{"formula": "V4W3Mn", "sg": "P4/mmm", "xc": "HSE06 hybrid DFT", "density of states within about 0.2 eV of the Fermi level [states/eV per atom]": 0.493}
{"formula": "V5Cr3", "case": "(110)-oriented film, ≈8 Å thick, Cr → Mo substitution at the outermost Cr sites", "xc": "DFT-LDA", "remark": "doubtful", "density of states within about 0.2 eV of the Fermi level [states/eV per atom]": 0.827}
{"formula": "Ti2PBi", "sg": "P63/mmc", "case": "(11-20) surface, 5.4 Å film", "xc": "r2SCAN meta-GGA", "density of states within about 0.2 eV of the Fermi level [states/eV per atom]": 0.373}
{"formula": "trigonal Ir2CoAl", "sg": "P3m1, No. 156", "xc": "MS0", "density of states within about 0.2 eV of the Fermi level [states/eV per atom]": 0.855, "mean Fermi velocity [10⁵ m/s]": 2.625, "spin polarisation near the Fermi level [%]": -11.33, "largest spin moment on one atom [μB]": 1.642}